DFT results

## tetragonal LiCuO in I4/mmm
DFT-HSE06 results
theoretical VBM–CBM gap: 2.42 eV

## trigonal Ti3PO2 in P-3m1
r2SCAN, from the optical spectrum results
Drude plasma frequency: 2.75 eV

## CdBe3Te4 in I-42m
PET-MAD, harmonic (on a structure that the potential relaxed and DFT didn't) results
wavenumber of the lowest-lying q = 0 optical phonon computed with an ML potential (negative for an unstable mode): 69 cm⁻¹
maximum phonon frequency at Γ from a machine-learned interatomic potential (no NAC): 474 cm⁻¹
MLIP-predicted frequency of the softest cell-doubling mode (negative for an unstable mode): 49 cm⁻¹
most negative phonon frequency (MLIP, 0 if no imaginary modes): 0 cm⁻¹
maximum phonon frequency (machine-learning potential): 474 cm⁻¹
average phonon frequency from a machine-learning interatomic potential: 221 cm⁻¹

## PbBr2 in R-3m
r2SCAN+rVV10, averaged at 300 K results
mean hole effective mass mh*: 1.369 m₀

## Li2Mg2O3 in P-3m1
DFT-HSE06 results
formation energy per atom: -2.22 eV atom⁻¹

## tetragonal CaBe2Si2 in I4/mmm
DFT-r2SCAN results
formation energy per atom: -0.26 eV atom⁻¹

## PbB2O3F2 in P31m
DFT-r2SCAN results
remark: without LO-TO splitting
highest Γ-point phonon frequency: 1007 cm⁻¹

## triclinic RbBi2Br7 in P-1
r2SCAN+rVV10 results
min. optical phonon freq.: 22 cm⁻¹
frequency of the highest phonon mode: 206 cm⁻¹